First-principles data

DFT-PBEsol gives tetragonal NiCu₆Zn in P4/mmm, tetragonal a formation energy of -0.04 eV per atom. MACE-MPA-0 (machine-learned potential) predicts that trigonal Sr₃Ga₃Ge₂NbO₁₄ in P321, trigonal has a formation energy of -2.48 eV per atom. DFT-PBEsol predicts that In2Al5P5Sb2 in R3m has a formation energy of -0.28 eV per atom. SevenNet-l3i5 (machine-learned potential) gives tetragonal Rh₈Ni in I4/mmm, tetragonal a formation energy of 0.02 eV per atom. OFR2 gives Mo6AgSe8 in R-3 (remark: doubtful: it includes the strain energy of another functional's geometry) a formation energy of -0.52 eV per atom. OFR2 predicts that orthorhombic BaIr in Cmcm, orthorhombic has a formation energy of -0.25 eV per atom. vdW-DF-cx predicts that PtHg7 in Fm-3m (remark: doubtful: it includes the strain energy of another functional's geometry) has a formation energy of 0.14 eV per atom. DFT-r2SCAN predicts that tetragonal HfTiC in P4/nmm, tetragonal has a formation energy of -0.41 eV per atom. r2SCAN+D3(BJ) gives Pd4Te3SeBr8 in Cm a formation energy of -0.55 eV per atom. optB88-vdW gives monoclinic NbMo₂Pt₂Si₆ in Cm, monoclinic (remark: doubtful: it includes the strain energy of another functional's geometry) a formation energy of -0.19 eV per atom. DFT-HSE06 gives tetragonal Sr₂Y₂O₅ in P4/mmm, tetragonal a formation energy of -3.08 eV per atom. PET-OMat-S (machine-learned potential) predicts that tetragonal GdCoIn₅ in P4/mmm, tetragonal has a formation energy of -0.28 eV per atom. DFT-r2SCAN predicts that tetragonal SmFeGe in P4/nmm, tetragonal (remark: doubtful: it includes the strain energy of another functional's geometry) has a formation energy of -0.27 eV per atom. DFT-r2SCAN gives monoclinic Pb₆CdSnS₈ in P2/m, monoclinic a formation energy of -0.63 eV per atom. optB88-vdW predicts that orthorhombic Sc₂AgZn in Pmma, orthorhombic (remark: doubtful: it includes the strain energy of another functional's geometry) has a formation energy of -0.39 eV per atom. WC gives tetragonal AlRuNi₂C in P4/mmm, tetragonal (remark: doubtful: it includes the strain energy of another functional's geometry) a formation energy of -0.21 eV per atom. PBEsol+D3 gives monoclinic C₂H₃AgClN in P2₁/m, monoclinic (remark: doubtful: it includes the strain energy of another functional's geometry) a formation energy of -0.05 eV per atom. SevenNet-l3i5 (machine-learned potential) gives rhombohedral GeBi₂Se₂Te₂ in R-3m, rhombohedral (remark: doubtful: it relaxed to a cell whose proportions differ from the given one's by over 8%) a formation energy of -0.07 eV per atom. TM predicts that tetragonal BeCaO₂ in I-42d, tetragonal has a formation energy of -2.75 eV per atom. DFT-PBEsol predicts that monoclinic VPtSe₄ in C2/m, monoclinic (remark: doubtful: it includes the strain energy of another functional's geometry) has a formation energy of -0.45 eV per atom. DFT-PBEsol gives rhombohedral AuInSn in R3m, rhombohedral a formation energy of -0.07 eV per atom. RPA@r2SCAN gives orthorhombic PtAgCuAl in Pmmm, orthorhombic a formation energy of -0.36 eV per atom. DFT-r2SCAN gives orthorhombic CoNi₄Cu₃ in Cmm2, orthorhombic (remark: doubtful: it includes the strain energy of another functional's geometry) a formation energy of 0.07 eV per atom. SCAN predicts that orthorhombic CuSi in Immm, orthorhombic (remark: doubtful: it includes the strain energy of another functional's geometry) has a formation energy of 0.07 eV per atom. TM gives hexagonal CuS in P6₃/mmc, hexagonal a formation energy of -0.09 eV per atom. Experiment gives CuS (covellite, P63/mmc) a formation enthalpy of -53.1 kJ/mol (298.15 K). MACE-MPA-0 (machine-learned potential) gives trigonal Co₂NiPt₃ in P3m1, trigonal a formation energy of 0.00 eV per atom. DFT-PBEsol gives tetragonal AgInZnSiTe₄ in I-4, tetragonal a formation energy of -0.02 eV per atom. AM05 gives monoclinic SnGe₅Se₅Te in P2/m, monoclinic a formation energy of -0.22 eV per atom. DFT-r2SCAN predicts that orthorhombic Hf₂BAs in Cmcm, orthorhombic has a formation energy of -0.82 eV per atom. WC predicts that orthorhombic Ag₇Ni₂ in Fmmm, orthorhombic (remark: doubtful: it includes the strain energy of another functional's geometry) has a formation energy of 0.17 eV per atom. r2SCAN+D3(BJ) predicts that monoclinic C₂H₁₀N₂OTe₃W in P2₁/c, monoclinic has a formation energy of -0.32 eV per atom. MACE-MPA-0 (machine-learned potential) gives LaAu2Hg2 in I4/mmm a formation energy of -0.44 eV per atom.